Crystal; System; Method; Remark; Thermochemical threshold at 0 K [eV]
electron-induced loss of a singly charged oxygen cation from gas-phase VO2(OH) leaving neutral VO(OH) and 2 free electrons; -; B2GP-PLYP-D3(BJ)//ωB97X-D3(BJ); not checked against measurements; 19.97
dissociative ionization of gaseous Co(C2H4) by electron impact yielding Co⁺ + C2H4 + 2 e⁻; -; PBE0-D3(BJ)//ωB97X-D3(BJ); "not checked against measurements; a ground state's spin is unsure"; 8.40
gas-phase dissociative electron attachment e⁻ + In(acac) → In⁻ + acac; acac: acetylacetonato; r2SCAN-D4//ωB97X-D3(BJ); "not checked against measurements; an atom's spin-orbit lowering may be too small"; 3.42
reaction GeH3(SH)(g) + e⁻ → GeH3(g) + SH⁻(g); -; CCSD(T)//ωB97X-D3(BJ); not checked against measurements; 1.04